Calculated properties

Calculations on the etch step *ZnF + *O + HF(g) + HF(g) → *ZnF-F + *O-H + HF(g), where F is shared with Zn and Zn (HF splitting its H-F bond over ZnF and O, with a second HF as the proton's relay) on wurtzite-structure ZnO(10-10) fluorinated with 11.9 F/nm² (initial-state d(Zn–O) = 1.88, 1.93, 1.99 Å, d(Zn–F) = 2.05 Å, 1.34 nm² surface cell) with r²SCAN+rVV10 (remark: the surface is metastable, as it has a lower form) yield a d(Zn–F) of the new bond in the product of 2.04 Å and a d(O–H) of the new bond in the product of 0.97 Å.